Relaxed structures from a DFT study of a Si dangling bond (backed by three C) near the interface of Al2O3 on 4H-SiC(0001)

They can include metastable forms and reference structures, such as a clean host or a free molecule. Learned potentials proposed many of the starting structures, and made any amorphous part.

A reaction's end (Al50C75H4O81Si75), relaxed in r2SCAN:
285
Lattice="11.0974 0 0 -0.4268 11.0892 0 0.2194 0.2714 24.2736" pbc="T T T"
C 8.169 0.782 0.119
C 10.318 3.065 0.218
C 7.306 3.732 0.21
C 4.273 4.425 0.173
C 6.476 6.641 0.221
C 0.429 8.193 0.204
C 5.577 9.614 0.177
C 0.048 0.076 0.291
C 5.166 1.503 0.312
C 3.421 7.499 0.277
C 8.668 8.899 0.258
C 2.579 10.462 0.283
C 2.205 2.322 0.375
C 1.284 5.222 0.374
C 9.451 5.965 0.425
Si 6.476 0.251 0.801
Si 8.597 2.506 0.789
Si 5.599 3.257 0.84
Si 4.731 6.175 0.764
Si 6.882 8.386 0.789
Si 0.45 1.826 0.881
Si 7.722 5.435 0.901
Si 1.695 7.002 0.865
Si 3.915 9.193 0.899
Si 0.864 9.882 0.881
Si 8.99 10.668 0.853
Si 3.483 1.059 0.98
Si 2.629 4.042 1
Si 9.905 7.685 0.985
Si 10.697 4.726 1.05
C 6.461 0.283 2.722
C 8.592 2.509 2.723
C 5.595 3.257 2.748
C 4.728 6.213 2.706
C 6.897 8.425 2.712
C 3.465 1.047 2.824
C 0.484 1.792 2.776
C 2.611 4.014 2.846
C 7.724 5.458 2.788
C 1.742 6.955 2.774
C 9.872 7.693 2.84
C 3.882 9.191 2.775
C 0.906 9.913 2.773
C 9.014 10.654 2.753
C 10.71 4.728 2.881
Si 1.748 0.546 3.415
Si 9.861 1.29 3.392
Si 6.885 2.015 3.363
Si 3.906 2.779 3.434
Si 8.989 4.222 3.431
Si 6.009 4.984 3.389
Si 3.04 5.748 3.417
Si 8.151 7.191 3.406
Si 5.177 7.934 3.36
Si 2.178 8.68 3.409
Si 10.29 9.428 3.415
Si 7.308 10.148 3.376
Si 4.336 10.898 3.41
Si 0.904 3.5 3.46
Si 0.052 6.466 3.46
C 1.753 0.546 5.303
C 9.865 1.289 5.293
C 6.878 2.018 5.273
C 3.898 2.77 5.316
C 0.91 3.5 5.336
C 9.002 4.233 5.318
C 6.013 4.987 5.292
C 3.039 5.735 5.312
C 0.05 6.462 5.335
C 8.149 7.198 5.3
C 5.168 7.937 5.274
C 2.181 8.679 5.303
C 10.291 9.427 5.302
C 7.303 10.147 5.279
C 4.32 10.897 5.298
Si 6.455 0.292 5.912
Si 3.464 1.041 5.922
Si 0.476 1.774 5.936
Si 8.576 2.509 5.926
Si 5.61 3.259 5.922
Si 2.62 4.006 5.945
Si 10.716 4.731 5.946
Si 7.723 5.473 5.928
Si 4.745 6.221 5.936
Si 1.757 6.957 5.947
Si 9.857 7.7 5.927
Si 6.869 8.426 5.925
Si 3.891 9.171 5.923
Si 0.902 9.91 5.929
Si 9.005 10.652 5.918
C 6.444 0.285 7.798
C 3.462 1.046 7.803
C 0.481 1.773 7.819
C 8.576 2.508 7.815
C 5.617 3.261 7.808
C 2.624 4.006 7.832
C 10.72 4.731 7.827
C 7.735 5.475 7.81
C 4.746 6.22 7.836
C 1.754 6.952 7.831
C 9.855 7.702 7.803
C 6.861 8.42 7.819
C 3.882 9.173 7.82
C 0.901 9.905 7.813
C 9.002 10.65 7.804
Si 8.138 0.78 8.439
Si 5.177 1.53 8.419
Si 2.193 2.281 8.449
Si 10.285 2.997 8.438
Si 9.441 5.98 8.442
Si 0.46 8.181 8.447
Si 8.564 8.924 8.445
Si 2.6 10.42 8.446
Si 10.715 11.132 8.435
Si 7.318 3.765 8.455
Si 4.343 4.493 8.465
Si 1.334 5.226 8.462
Si 6.454 6.686 8.483
Si 3.462 7.446 8.461
Si 5.59 9.651 8.462
C 8.113 0.772 10.335
C 5.177 1.517 10.291
C 10.274 2.986 10.32
C 4.364 4.449 10.349
C 9.482 5.996 10.313
C 3.292 7.591 10.333
C 0.424 8.191 10.339
C 8.542 8.936 10.324
C 2.573 10.474 10.349
C 10.71 11.127 10.318
C 2.193 2.303 10.358
C 7.335 3.775 10.375
C 1.341 5.22 10.367
C 6.497 6.662 10.364
C 5.567 9.635 10.371
Si 0.475 1.767 10.906
Si 8.563 2.487 10.901
Si 5.638 3.204 10.918
Si 10.71 4.722 10.945
Si 8.985 10.651 10.915
Si 6.405 0.272 10.983
Si 3.474 1.09 10.957
Si 2.644 4.019 10.957
Si 7.842 5.515 11.036
Si 1.659 6.955 10.972
Si 9.826 7.732 10.963
Si 6.851 8.395 11.016
Si 3.831 9.251 10.955
Si 0.881 9.901 10.951
H 3.88 7.051 11.149
Si 5.08 5.906 11.369
H 0.502 1.715 12.381
O 10.609 4.669 12.529
O 9.071 10.738 12.55
O 6.182 0.335 12.613
O 3.627 1.168 12.634
O 8.442 2.427 12.563
O 5.62 3.157 12.595
O 2.773 4.014 12.639
O 1.807 6.903 12.628
O 9.739 7.902 12.619
O 6.906 8.268 12.616
O 3.734 9.288 12.608
O 0.875 9.699 12.596
O 8.054 5.671 12.676
Al 4.249 10.85 13.492
Al 4.005 2.894 13.57
Al 8.125 7.434 13.573
Al 9.569 1.07 13.748
Al 9.358 4.145 13.655
Al 2.004 8.506 13.674
Al 10.166 9.455 13.693
Al 6.917 2.36 13.757
Al 2.588 5.441 13.918
O 10.325 2.648 14.135
O 10.488 11.146 14.407
O 7.966 1.032 14.61
O 5.132 1.926 14.635
O 7.741 3.775 14.592
O 8.701 8.921 14.624
O 2.716 10.169 14.605
O 3.946 4.39 14.734
O 2.883 7.105 14.72
O 0.47 8.774 14.774
O 2.046 1.714 14.867
Al 1.102 11.088 14.872
Al 0.712 2.834 15.046
O 1.28 4.579 14.952
O 9.767 5.255 15.05
O 5.164 10.451 15.136
O 7.623 6.827 15.243
Al 7.939 5.142 15.732
Al 6.69 11.18 15.78
Al 0.148 5.512 15.969
Al 3.83 9.623 16.067
Al 8.149 8.392 16.226
Al 4.744 1.391 16.258
Al 4.448 4.41 16.42
Al 2.845 7.176 16.482
O 10.967 2.406 16.627
O 0.982 6.906 16.629
Al 0.376 8.632 16.601
O 0.593 10.698 16.614
O 6.24 4.394 16.758
O 4.535 8.01 16.824
O 2.316 8.898 16.847
O 6.406 1.389 16.894
O 7.37 10.019 16.904
O 3.48 11.13 17.028
O 4.061 2.791 17.142
O 9.707 8.47 17.151
O 8.885 5.067 17.317
O 3.258 5.548 17.264
Al 0.238 0.963 17.562
O 0.347 4.719 17.629
Al 6.856 2.955 17.692
Al 10.042 3.581 17.743
O 7.294 7.449 17.718
Al 1.925 10.458 17.854
O 8.535 2.629 18.083
Al 5.629 7.781 18.206
O 1.851 1.118 18.376
Al 1.879 5.184 18.408
Al 8.646 6.479 18.36
O 9.664 11.23 18.541
Al 3.285 2.131 18.584
O 0.584 9.078 18.615
Al 7.122 10.316 18.686
O 5.544 9.485 18.89
Al 9.902 9.081 18.976
O 10.64 2.621 19.224
O 2.383 3.573 19.203
Al 9.154 1.467 19.396
O 6.165 3.462 19.355
O 9.825 7.242 19.42
O 2.693 10.012 19.354
O 4.605 1.193 19.475
O 5.36 6.46 19.514
O 7.371 0.817 19.552
O 8.188 9.303 19.611
O 1.693 6.446 19.68
Al 4.308 10.473 19.672
O 8.136 5.509 19.765
Al 1.784 8.426 19.828
Al 6.476 5.117 19.943
Al 1.017 2.842 20.108
Al 5.925 2.048 20.452
O 3.387 8.137 20.598
Al 9.435 6.287 20.922
O 10.208 9.703 20.947
O 1.521 1.369 21.037
Al 4.426 6.894 21.059
O 9.621 1.167 21.198
O 0.678 4.183 21.183
Al 1.506 5.816 21.425
Al 8.519 9.185 21.407
O 4.517 10.332 21.437
Al 11.158 0.265 21.485
O 1.369 9.088 21.517
O 4.426 2.558 21.601
O 3.422 5.472 21.599
O 11.023 6.844 21.734
O 8.283 7.395 21.711
O 7.208 2.339 21.79
O 6.446 5.145 21.781
O 5.73 7.881 21.853
O 9.251 4.689 22.015
Al 3.027 9.333 22.038
O 7.272 10.361 21.966
Al 2.987 1.441 22.122
Al 8.264 0.944 22.379
Al 7.659 3.956 22.518
Al -0.004 8.523 22.527
Al 5.757 9.6 22.485
Al 3.939 4.065 22.614
Al 6.885 6.785 22.568
Al 10.845 4.199 22.732
O 2.754 10.96 23.031
O 0.387 0.352 23.139
O 3.517 8.037 23.121
O 9.367 9.146 23.116
O 2.603 2.817 23.173
O 1.229 5.254 23.218
H 5.359 1.768 23.492
H 9.723 6.283 23.611

A reaction's end (Al50C75H4O81Si75), relaxed in r2SCAN:
285
Lattice="11.0974 0 0 -0.4268 11.0892 0 0.2194 0.2714 24.2736" pbc="T T T"
C 8.167 0.783 0.12
C 10.315 3.066 0.219
C 7.303 3.733 0.211
C 4.27 4.425 0.174
C 6.473 6.643 0.222
C 0.427 8.193 0.204
C 5.574 9.615 0.178
C 0.046 0.076 0.291
C 5.163 1.504 0.314
C 3.419 7.5 0.278
C 8.666 8.9 0.259
C 2.577 10.463 0.283
C 2.203 2.323 0.375
C 1.281 5.222 0.375
C 9.448 5.966 0.425
Si 6.474 0.252 0.802
Si 8.594 2.507 0.79
Si 5.596 3.257 0.841
Si 4.729 6.176 0.765
Si 6.88 8.387 0.79
Si 0.447 1.826 0.881
Si 7.718 5.436 0.902
Si 1.692 7.002 0.866
Si 3.912 9.194 0.901
Si 0.862 9.883 0.882
Si 8.988 10.669 0.853
Si 3.481 1.059 0.982
Si 2.627 4.042 1
Si 10.693 4.727 1.05
Si 9.903 7.686 0.985
C 6.458 0.284 2.725
C 8.587 2.51 2.725
C 4.725 6.212 2.707
C 6.894 8.425 2.713
C 3.463 1.046 2.826
C 0.48 1.791 2.776
C 5.591 3.257 2.75
C 2.608 4.013 2.847
C 7.72 5.459 2.789
C 1.74 6.954 2.775
C 9.87 7.694 2.841
C 3.88 9.191 2.776
C 0.904 9.912 2.775
C 9.011 10.655 2.753
C 10.706 4.728 2.881
Si 1.745 0.546 3.416
Si 9.857 1.291 3.392
Si 6.88 2.016 3.367
Si 3.902 2.777 3.436
Si 8.984 4.223 3.433
Si 6.006 4.984 3.391
Si 3.037 5.747 3.418
Si 8.148 7.192 3.407
Si 5.174 7.934 3.361
Si 2.176 8.678 3.412
Si 10.288 9.429 3.416
Si 7.304 10.149 3.377
Si 4.333 10.897 3.414
Si 0.899 3.499 3.458
Si 0.049 6.466 3.46
C 1.75 0.545 5.304
C 9.858 1.292 5.292
C 6.869 2.02 5.279
C 3.892 2.767 5.32
C 0.902 3.499 5.333
C 8.995 4.236 5.32
C 6.009 4.987 5.294
C 3.037 5.731 5.314
C 0.047 6.461 5.335
C 8.147 7.2 5.301
C 5.167 7.935 5.276
C 2.179 8.675 5.306
C 10.289 9.429 5.303
C 7.299 10.15 5.28
C 4.316 10.892 5.303
Si 6.449 0.293 5.918
Si 3.461 1.036 5.927
Si 0.469 1.773 5.933
Si 8.568 2.513 5.929
Si 5.601 3.262 5.93
Si 2.611 4.001 5.942
Si 10.71 4.731 5.945
Si 7.718 5.477 5.931
Si 4.742 6.219 5.938
Si 1.755 6.953 5.949
Si 9.856 7.7 5.927
Si 6.868 8.43 5.924
Si 3.89 9.164 5.93
Si 0.901 9.908 5.93
Si 9.002 10.655 5.917
C 6.438 0.29 7.805
C 3.46 1.035 7.81
C 0.472 1.771 7.814
C 8.562 2.515 7.819
C 5.601 3.269 7.822
C 2.607 3.995 7.826
C 10.71 4.728 7.826
C 7.726 5.485 7.818
C 4.739 6.216 7.838
C 1.75 6.941 7.833
C 9.857 7.703 7.803
C 6.864 8.428 7.818
C 3.884 9.16 7.829
C 0.904 9.901 7.813
C 9 10.658 7.801
Si 8.133 0.785 8.441
Si 5.17 1.537 8.433
Si 2.184 2.264 8.442
Si 10.275 2.996 8.438
Si 9.439 5.983 8.444
Si 0.466 8.176 8.445
Si 8.574 8.933 8.438
Si 10.718 11.129 8.431
Si 7.303 3.775 8.466
Si 4.311 4.495 8.47
Si 1.323 5.215 8.463
Si 6.442 6.701 8.469
Si 3.454 7.433 8.481
Si 5.589 9.655 8.467
Si 2.608 10.402 8.455
C 8.112 0.781 10.338
C 5.171 1.551 10.304
C 2.179 2.247 10.347
C 10.262 2.981 10.32
C 9.498 6 10.313
C 6.641 6.753 10.344
C 0.459 8.179 10.335
C 8.596 8.966 10.315
C 10.726 11.119 10.314
C 7.312 3.803 10.387
C 4.283 4.464 10.357
C 1.326 5.193 10.373
C 3.405 7.433 10.37
C 5.581 9.644 10.375
C 2.611 10.41 10.358
Si 0.462 1.752 10.904
Si 8.544 2.501 10.905
Si 10.702 4.715 10.946
Si 9.007 10.674 10.913
Si 6.396 0.294 10.985
Si 3.484 1.048 10.957
Si 5.602 3.272 10.951
Si 2.584 3.944 10.959
Si 7.867 5.522 11.044
Si 1.686 6.935 10.972
Si 9.857 7.733 10.963
Si 6.926 8.482 11.008
Si 3.869 9.144 10.976
Si 0.903 9.888 10.952
H 5.905 6.547 11.195
Si 4.31 6.086 11.352
H 0.493 1.709 12.378
O 10.583 4.662 12.527
O 9.079 10.749 12.548
O 6.182 0.34 12.616
O 3.622 1.126 12.633
O 8.428 2.443 12.567
O 5.585 3.174 12.619
O 2.709 3.925 12.643
O 1.743 6.907 12.636
O 9.748 7.908 12.616
O 6.926 8.298 12.602
O 3.746 9.249 12.627
O 0.878 9.699 12.597
O 8.035 5.696 12.679
Al 4.254 10.826 13.491
Al 3.957 2.847 13.588
Al 8.13 7.443 13.567
Al 9.352 4.127 13.664
Al 2.001 8.498 13.678
Al 10.18 9.456 13.694
Al 9.57 1.067 13.756
Al 6.896 2.364 13.757
Al 2.621 5.443 13.886
O 10.329 2.642 14.136
O 10.501 11.149 14.406
O 7.964 1.035 14.608
O 5.121 1.904 14.638
O 7.735 3.776 14.596
O 8.708 8.928 14.62
O 2.72 10.168 14.604
O 3.939 4.373 14.724
O 2.885 7.107 14.713
O 2.068 1.731 14.841
O 0.471 8.769 14.777
O 1.288 4.587 14.936
Al 1.117 11.1 14.866
Al 0.724 2.845 15.032
O 9.767 5.245 15.053
O 5.175 10.428 15.131
O 7.629 6.835 15.239
Al 7.939 5.147 15.73
Al 6.689 11.177 15.775
Al 0.158 5.515 15.954
Al 3.836 9.616 16.064
Al 8.155 8.396 16.223
Al 4.746 1.39 16.267
Al 4.443 4.406 16.409
Al 2.846 7.173 16.474
O 10.985 2.408 16.618
O 0.986 6.906 16.628
Al 0.382 8.632 16.601
O 0.608 10.709 16.608
O 6.234 4.393 16.753
O 4.537 8.003 16.823
O 2.32 8.896 16.846
O 6.408 1.388 16.893
O 7.375 10.021 16.903
O 3.489 11.123 17.027
O 4.058 2.79 17.142
O 9.711 8.475 17.149
O 8.877 5.066 17.318
O 3.257 5.545 17.257
Al 0.248 0.967 17.561
O 0.347 4.723 17.619
Al 6.861 2.958 17.685
Al 10.046 3.581 17.731
O 7.297 7.451 17.717
Al 1.933 10.458 17.851
O 8.541 2.625 18.071
Al 5.631 7.78 18.204
O 1.86 1.119 18.377
Al 1.876 5.188 18.401
Al 8.646 6.479 18.36
O 9.673 11.231 18.538
Al 3.287 2.138 18.589
O 0.586 9.08 18.611
Al 7.122 10.317 18.683
O 5.545 9.485 18.888
Al 9.904 9.085 18.972
O 10.643 2.622 19.216
O 2.381 3.578 19.203
Al 9.158 1.467 19.39
O 6.171 3.462 19.352
O 9.825 7.245 19.418
O 2.695 10.012 19.354
O 7.375 0.819 19.55
O 4.608 1.194 19.474
O 5.362 6.46 19.514
O 8.191 9.308 19.61
O 1.692 6.447 19.677
Al 4.31 10.474 19.672
O 8.138 5.511 19.767
Al 1.785 8.427 19.826
Al 6.477 5.118 19.942
Al 1.016 2.846 20.107
Al 5.93 2.049 20.449
O 3.387 8.136 20.598
Al 9.435 6.29 20.921
O 10.209 9.704 20.949
O 1.52 1.372 21.037
Al 4.427 6.894 21.058
O 9.622 1.169 21.195
O 0.675 4.185 21.183
Al 1.505 5.817 21.424
Al 8.519 9.188 21.406
O 4.516 10.333 21.436
Al 11.159 0.267 21.484
O 1.369 9.088 21.516
O 4.425 2.56 21.6
O 3.421 5.473 21.599
O 11.023 6.846 21.734
O 8.282 7.398 21.71
O 7.208 2.341 21.79
O 6.445 5.147 21.781
O 5.729 7.882 21.853
O 9.249 4.691 22.016
Al 3.027 9.333 22.038
O 7.272 10.363 21.965
Al 2.988 1.442 22.122
Al 8.265 0.945 22.377
Al 7.657 3.958 22.519
Al -0.005 8.526 22.526
Al 5.756 9.602 22.485
Al 3.938 4.066 22.614
Al 6.884 6.786 22.568
Al 10.843 4.2 22.732
O 2.754 10.96 23.032
O 0.384 0.35 23.139
O 3.515 8.039 23.122
O 9.364 9.146 23.117
O 2.603 2.817 23.174
O 1.227 5.253 23.218
H 5.358 1.768 23.493
H 9.718 6.285 23.611

A reaction's end (Al50C75H4O81Si75), relaxed in r2SCAN:
285
Lattice="11.0974 0 0 -0.4268 11.0892 0 0.2194 0.2714 24.2736" pbc="T T T"
C 8.168 0.782 0.119
C 10.316 3.065 0.217
C 7.304 3.732 0.209
C 4.271 4.424 0.172
C 6.474 6.641 0.221
C 0.427 8.192 0.206
C 5.575 9.612 0.177
C 0.047 0.074 0.291
C 5.164 1.501 0.311
C 3.418 7.498 0.276
C 8.666 8.898 0.26
C 2.577 10.461 0.283
C 2.203 2.321 0.373
C 1.281 5.221 0.374
C 9.448 5.965 0.424
Si 6.475 0.249 0.8
Si 8.596 2.507 0.787
Si 5.598 3.256 0.837
Si 4.729 6.174 0.763
Si 6.88 8.384 0.791
Si 0.448 1.824 0.878
Si 7.72 5.435 0.901
Si 1.692 7.001 0.866
Si 3.913 9.191 0.9
Si 0.863 9.881 0.883
Si 8.989 10.667 0.854
Si 3.481 1.056 0.978
Si 2.627 4.041 0.998
Si 10.693 4.726 1.049
Si 9.903 7.684 0.988
C 6.46 0.28 2.721
C 8.592 2.509 2.721
C 5.594 3.255 2.745
C 4.726 6.21 2.705
C 6.896 8.422 2.714
C 3.464 1.042 2.822
C 0.481 1.788 2.773
C 2.607 4.011 2.844
C 7.722 5.458 2.788
C 1.741 6.953 2.775
C 9.872 7.691 2.844
C 3.882 9.187 2.776
C 0.905 9.909 2.776
C 9.013 10.652 2.753
C 10.706 4.729 2.88
Si 1.746 0.543 3.414
Si 9.858 1.288 3.39
Si 6.885 2.012 3.357
Si 3.903 2.773 3.428
Si 8.985 4.222 3.433
Si 6.008 4.983 3.387
Si 3.038 5.746 3.415
Si 8.15 7.189 3.41
Si 5.176 7.93 3.362
Si 2.179 8.676 3.414
Si 10.29 9.426 3.418
Si 7.306 10.145 3.377
Si 4.335 10.894 3.411
Si 0.897 3.496 3.453
Si 0.053 6.465 3.464
C 1.751 0.542 5.304
C 9.86 1.287 5.291
C 6.88 2.012 5.263
C 3.894 2.762 5.308
C 0.895 3.494 5.325
C 8.996 4.237 5.323
C 6.012 4.983 5.289
C 3.037 5.728 5.31
C 0.055 6.461 5.343
C 8.151 7.197 5.305
C 5.17 7.93 5.278
C 2.184 8.674 5.309
C 10.292 9.425 5.306
C 7.302 10.144 5.28
C 4.321 10.89 5.3
Si 6.455 0.29 5.91
Si 3.463 1.034 5.922
Si 0.469 1.769 5.933
Si 8.573 2.511 5.925
Si 5.612 3.249 5.901
Si 2.603 3.994 5.92
Si 10.711 4.732 5.948
Si 7.716 5.478 5.937
Si 4.743 6.213 5.938
Si 9.861 7.698 5.934
Si 6.87 8.424 5.93
Si 3.895 9.163 5.932
Si 0.903 9.905 5.933
Si 9.004 10.651 5.918
Si 1.765 6.954 5.958
C 6.449 0.288 7.796
C 3.462 1.034 7.805
C 0.471 1.766 7.816
C 8.569 2.515 7.815
C 5.62 3.242 7.78
C 2.592 3.981 7.796
C 10.714 4.733 7.831
C 7.722 5.488 7.826
C 4.739 6.192 7.839
C 1.771 6.946 7.849
C 9.864 7.702 7.812
C 6.863 8.422 7.823
C 3.894 9.162 7.83
C 0.907 9.897 7.818
C 9.002 10.652 7.803
Si 8.141 0.786 8.439
Si 5.178 1.525 8.419
Si 2.18 2.261 8.439
Si 10.281 2.999 8.439
Si 4.31 4.431 8.374
Si 8.574 8.926 8.443
Si 10.718 11.124 8.436
Si 7.308 3.774 8.456
Si 1.33 5.221 8.462
Si 9.433 5.984 8.455
Si 6.433 6.7 8.507
Si 3.485 7.437 8.506
Si 0.477 8.171 8.462
Si 5.599 9.661 8.465
Si 2.61 10.405 8.452
C 8.123 0.792 10.336
C 5.178 1.545 10.293
C 10.272 2.994 10.321
C 4.278 4.325 10.258
H 4.466 5.405 10.261
C 9.454 6.007 10.326
C 8.588 8.952 10.322
C 10.725 11.117 10.32
C 2.179 2.269 10.351
C 7.319 3.808 10.376
C 1.336 5.216 10.37
C 6.455 6.731 10.401
C 3.484 7.472 10.412
C 0.488 8.165 10.355
C 5.595 9.673 10.372
C 2.601 10.441 10.355
Si 0.465 1.757 10.905
Si 8.557 2.514 10.901
Si 5.637 3.245 10.929
Si 10.691 4.737 10.948
Si 9.002 10.668 10.915
Si 6.413 0.307 10.983
Si 3.483 1.073 10.956
Si 2.584 3.978 10.954
Si 1.772 6.934 10.988
Si 9.864 7.727 10.971
Si 6.903 8.457 10.998
Si 3.872 9.211 10.962
Si 0.905 9.886 10.959
Si 7.78 5.559 11.056
Si 4.868 6.569 11.527
H 0.497 1.714 12.38
O 10.588 4.677 12.531
O 9.075 10.749 12.55
O 6.198 0.384 12.618
O 3.629 1.167 12.631
O 8.437 2.451 12.562
O 5.607 3.193 12.597
O 2.767 4.008 12.627
O 9.743 7.911 12.624
O 6.91 8.311 12.606
O 3.776 9.305 12.617
O 0.888 9.692 12.605
O 8.018 5.71 12.689
O 1.811 6.884 12.654
Al 4.26 10.869 13.49
Al 4.003 2.91 13.565
Al 8.119 7.444 13.571
Al 6.909 2.36 13.745
Al 9.354 4.134 13.662
Al 1.991 8.502 13.698
Al 10.17 9.453 13.701
Al 9.575 1.069 13.755
Al 2.594 5.464 13.907
O 10.331 2.647 14.134
O 10.498 11.145 14.407
O 7.971 1.038 14.611
O 5.126 1.932 14.628
O 7.737 3.777 14.593
O 8.695 8.932 14.623
O 2.711 10.17 14.606
O 3.943 4.405 14.727
O 2.884 7.124 14.736
O 0.459 8.759 14.784
O 2.05 1.729 14.867
O 1.282 4.592 14.946
Al 1.109 11.105 14.877
Al 0.716 2.847 15.046
O 9.765 5.25 15.054
O 5.164 10.462 15.135
O 7.622 6.838 15.245
Al 7.935 5.149 15.729
Al 6.692 11.19 15.781
Al 0.149 5.521 15.966
Al 3.828 9.629 16.064
Al 8.147 8.399 16.228
Al 4.743 1.399 16.254
Al 4.444 4.419 16.414
Al 2.846 7.185 16.494
O 10.967 2.412 16.624
O 0.984 6.909 16.643
Al 0.375 8.635 16.611
O 0.595 10.708 16.615
O 6.235 4.403 16.755
O 4.535 8.019 16.83
O 6.404 1.399 16.89
O 2.315 8.906 16.854
O 7.368 10.027 16.906
O 3.479 11.138 17.025
O 4.058 2.799 17.136
O 9.704 8.477 17.153
O 8.877 5.072 17.318
O 3.258 5.554 17.266
Al 0.237 0.971 17.565
O 0.345 4.723 17.626
Al 6.855 2.965 17.687
Al 10.039 3.586 17.739
O 7.292 7.457 17.721
Al 1.926 10.467 17.854
O 8.534 2.633 18.081
Al 5.628 7.788 18.21
O 1.852 1.127 18.377
Al 1.875 5.191 18.405
Al 8.642 6.483 18.361
O 9.663 11.235 18.541
Al 3.287 2.14 18.581
O 0.58 9.082 18.615
Al 7.12 10.322 18.688
O 5.543 9.491 18.893
Al 9.899 9.086 18.978
O 10.64 2.624 19.22
O 2.382 3.58 19.202
Al 9.152 1.472 19.395
O 6.164 3.467 19.353
O 9.822 7.247 19.42
O 2.688 10.021 19.357
O 4.605 1.198 19.472
O 5.359 6.465 19.516
O 7.37 0.823 19.553
O 8.186 9.308 19.613
O 1.691 6.451 19.68
Al 4.305 10.479 19.674
O 8.134 5.513 19.766
Al 1.782 8.431 19.828
Al 6.473 5.122 19.943
Al 1.017 2.845 20.104
Al 5.927 2.051 20.448
O 3.387 8.143 20.595
Al 9.433 6.29 20.922
O 10.206 9.706 20.948
O 1.518 1.372 21.038
Al 4.423 6.898 21.059
O 9.62 1.172 21.197
O 0.676 4.185 21.181
Al 1.503 5.819 21.425
Al 8.517 9.188 21.408
O 4.514 10.337 21.439
Al 11.156 0.268 21.484
O 1.367 9.087 21.518
O 4.425 2.561 21.6
O 3.42 5.476 21.599
O 11.02 6.846 21.735
O 8.279 7.398 21.71
O 7.207 2.342 21.79
O 6.444 5.148 21.781
O 5.727 7.884 21.854
O 9.249 4.691 22.014
Al 3.025 9.335 22.038
O 7.271 10.365 21.966
Al 2.987 1.442 22.121
Al 8.263 0.947 22.378
Al 7.657 3.959 22.517
Al -0.006 8.525 22.528
Al 5.755 9.603 22.485
Al 3.937 4.067 22.612
Al 6.882 6.787 22.568
Al 10.844 4.2 22.73
O 2.751 10.96 23.031
O 0.383 0.342 23.139
O 3.512 8.037 23.12
O 9.363 9.143 23.118
O 2.602 2.817 23.171
O 1.226 5.255 23.217
H 5.359 1.764 23.49
H 9.719 6.286 23.61
